First-principles data

A surface O atom (bonded to Si, and to B of the adsorbate; level with the adsorbate-free surface's top heavy atom) beside reacted BCl3 (split into BCl2 (on O) and Cl (on Si)) on amorphous SiO₂ bearing 4.1 fluorine atoms per square nanometer (coverage 0.69 per nm²) was studied in PBEsol ΔSCF on r²SCAN+rVV10 geometries (remark: its lab check passed, but had no case like this; one small patch, and a learned potential made the glass; the surface is metastable, as it has a lower form; other products may be lower), where its O 1s core ionization energy (relative to the vacuum level of the surface with no adsorbate, calibrated using one experimental peak) equals 539.25 eV and its O 1s core-level shift with respect to the substrate line equals 0.48 eV.